Simulation summary

When a neutral Mo antisite on the Se site (site 4 of 4) in TaNb2MoSe8 in Pmm2, #25 (24-atom cell, from the pure elements) is calculated with vdW-DF2 (remark: doubtful: it includes the strain energy of another functional's geometry), the formation energy is 2.9 eV.

We ran DFT (PBEsol) on neutral C in an interstitial position in VCr3 in Cmcm, #63 (32-atom cell, V-rich) and found that its formation energy is 0.9 eV.

We ran MACE-MPA-0 (machine-learned potential) on neutral H in an interstitial position in IrPt3 in Pm-3m, #221 (32-atom cell, Ir-rich) and found that its formation energy is 0.5 eV.

When a neutral vacant Zn site (site 2 of 4) in MgZn2S2Se in P3m1, #156 (48-atom cell, from the pure elements) is calculated with DFT-LDA (remark: doubtful: it includes the strain energy of another functional's geometry), the formation energy is 4.0 eV.

When a neutral vacant Ta site (site 3 of 3) in Ta6Nb2CN3 in P2/m, #10 (24-atom cell, from the pure elements) is calculated with PET-OMat-S (machine-learned potential), the formation energy is 2.0 eV.

When a neutral Sc antisite on the Mg site in MgScPt in Pnma, #62 (24-atom cell, from the pure elements) is calculated with HSE06 hybrid DFT (remark: doubtful: it includes the strain energy of another functional's geometry), the formation energy is -0.2 eV.

We ran HSE06 hybrid DFT on a neutral Te-on-Sc antisite in ScTe in P4/nmm (32-atom cell, Sc-rich) (remark: doubtful: it includes the strain energy of another functional's geometry) and found that its formation energy is 3.4 eV.

We ran DFT-LDA on a neutral vacant Ir site in IrCuO4 in I41md, #109 (24-atom cell, from the pure elements) (remark: doubtful: it includes the strain energy of another functional's geometry) and found that its formation energy is 7.9 eV.

We ran DFT (PBEsol) on a neutral vacant N site (site 4 of 5) in In2Al3N5 in R3m, #160 (40-atom cell, from the pure elements) and found that its formation energy is 4.0 eV.

When a neutral Ir antisite on the Cu site in Ir2NiCu2Al3 in Cmm2, #35 (32-atom cell, from the pure elements) is calculated with DFT (PBEsol), the formation energy is 0.0 eV.

We ran HSE06 hybrid DFT on a neutral Ta-on-Fe antisite in Mg2FeTaO6 in R3 (40-atom cell, from the pure elements) (remark: not the ground state; doubtful: it includes the strain energy of another functional's geometry) and found that its formation energy is -2.5 eV.

We ran DFT-LDA on a neutral vacant As site (site 3 of 6) in In6GaNAs6 in Cm, #8 (42-atom cell, from the pure elements) (remark: doubtful: it includes the strain energy of another functional's geometry) and found that its formation energy is 2.3 eV.